Simulation summary

Formula	Case	Theory	Remark	Result
a-InGaZnO (In:Ga:Zn = 1:4:1)	In atom (bonded to 6 O; 3.63 Å from the defect) at an O vacancy (charge 0; the missing O was bonded to 3 In and 1 Ga; nearest metals Ga at 1.6 Å, In at 1.8 Å, In at 2.6 Å, In at 2.7 Å and Ga at 3.2 Å)	LAK on r2SCAN geometries	such values missed their lab check, which had only other elements; a learned potential made the glass	indium-115 quadrupolar coupling C_Q -181 MHz
amorphous ternary oxide containing indium and zinc in a mole ratio of 2 to 1	In atom (bonded to 6 O at 2.07 to 2.31 Å), defect-free, quenched sample 5	r2SCAN with semicore states	such values missed their lab check, which had only other elements; a learned potential made the glass	indium-115 quadrupolar coupling C_Q -158 MHz
a-InGaZnO (In:Ga:Zn = 3:2:1)	In atom (bonded to 6 O at 2.03 to 2.62 Å), defect-free, quenched sample 6	r2SCAN with semicore states	such values missed their lab check, which had only other elements; a learned potential made the glass; the sign means little, as η is near 1	indium-115 quadrupolar coupling C_Q -309 MHz
a-InGaZnO (In:Ga:Zn = 2:1:2)	In atom (bonded to 6 O at 2.12 to 2.33 Å), defect-free, quenched sample 5	r2SCAN with semicore states	such values missed their lab check, which had only other elements; a learned potential made the glass	indium-115 quadrupolar coupling C_Q -220 MHz
a-InGaZnO (In:Ga:Zn = 2:3:1)	In atom (bonded to 4 O at 2.05 to 2.14 Å), defect-free, quenched sample 3	LAK on r2SCAN geometries	such values missed their lab check, which had only other elements; a learned potential made the glass; the sign means little, as η is near 1	indium-115 quadrupolar coupling C_Q -261 MHz
amorphous In-Ga oxide (In:Ga = 2:1)	In atom (bonded to 5 O; 3.51 Å from the defect) at interstitial H (charge -1; as H on metal; nearest metals Ga at 1.5 Å, In at 2.5 Å, Ga at 2.6 Å, Ga at 3.1 Å and In at 3.4 Å)	LAK on r2SCAN geometries	such values missed their lab check, which had only other elements; a learned potential made the glass; usually not the lowest form at this charge; includes a lasting rearrangement of the glass	indium-115 quadrupolar coupling C_Q 293 MHz
a-InGaZnO (In:Ga:Zn = 1:1:4)	In atom (bonded to 5 O; to 6 O without the defect; 3.01 Å from the defect) at an O vacancy holding one H (charge +1; as H on metal; the missing O was bonded to 2 In and 2 Zn; nearest metals In at 1.9 Å, Zn at 2.0 Å, Zn at 2.2 Å, In at 3.0 Å and Ga at 3.0 Å)	LAK on r2SCAN geometries	such values missed their lab check, which had only other elements; a learned potential made the glass	indium-115 quadrupolar coupling C_Q 210 MHz
amorphous In-Zn oxide (In:Zn = 5:1)	In atom (bonded to 6 O at 2.08 to 2.26 Å), defect-free, quenched sample 7	LAK on r2SCAN geometries	such values missed their lab check, which had only other elements; a learned potential made the glass	indium-115 quadrupolar coupling C_Q -160 MHz
InGaZnO₄ in the amorphous phase	In atom (bonded to 6 O; 3.83 Å from the defect) at an O vacancy with one H 2.3 Å away (charge +1; as H on metal; the missing O was bonded to 1 In, 1 Ga and 2 Zn; the metals nearest to the vacant site are Ga at 2.0 Å, Zn at 2.2 Å, Zn at 2.4 Å, In at 3.0 Å and Ga at 3.1 Å)	HSE06 on r2SCAN geometries	such values missed their lab check, which had only other elements; a learned potential made the glass	indium-115 quadrupolar coupling C_Q 169 MHz
amorphous In2O3	In atom (neighbours O at 2.11, 2.15, 2.16, 2.17, 2.18 and 2.32 Å; nearest metal In at 2.95 Å; 2.38 Å from the defect) at interstitial H (charge +1; as a hydroxyl; nearest metals In at 2.4 Å, In at 2.7 Å, In at 2.7 Å, In at 2.8 Å and In at 2.8 Å)	HSE06 on r2SCAN geometries	such values missed their lab check, which had only other elements; a learned potential made the glass	indium-115 quadrupolar coupling C_Q -195 MHz; quadrupole asymmetry parameter η 0.81
a-InGaZnO (In:Ga:Zn = 3:1:1)	In atom (bonded to 7 O; 3.68 Å from the defect) at an O vacancy with one H 4.0 Å away (charge -1; as H on metal; the missing O was bonded to 2 In and 2 Zn; the metals nearest to the vacant site are Ga at 1.6 Å, In at 1.6 Å, Zn at 2.1 Å, Ga at 3.2 Å and Zn at 3.4 Å)	HSE06 on r2SCAN geometries	such values missed their lab check, which had only other elements; a learned potential made the glass; it may ionize in a larger cell; metals trap two of the electrons, and in HSE06 such forms are almost never as stable as charge +1; the sign means little, as η is near 1	indium-115 quadrupolar coupling C_Q -196 MHz
amorphous In-Ga-Zn oxide (In:Ga:Zn = 2:2:1)	In atom (bonded to 5 O; 3.59 Å from the defect) at interstitial H (charge -1; as a hydroxyl; nearest metals In at 2.6 Å, Ga at 2.7 Å, In at 2.8 Å, Ga at 2.8 Å and In at 2.8 Å)	LAK on r2SCAN geometries	such values missed their lab check, which had only other elements; a learned potential made the glass; metals trap two of the electrons, and in HSE06 such forms are almost never as stable as charge +1; includes a lasting rearrangement of the glass	indium-115 quadrupolar coupling C_Q 287 MHz